Calculated properties

## gallium selenide GaSe (I4/mcm, tetragonal)
an independent-particle absorption spectrum (r2SCAN, shifted to HSE06's gap) results
theoretical offset of the absorption edge above E_g: 1.45 eV
optical anisotropy Δn (589 nm): 0.028
index of refraction at 589 nm: 3.76
lab value: GaSe (phase not stated): size of the birefringence = 0.376 (at 10600 nm), refractive index = 3 (at 514 nm, coarsely rounded value)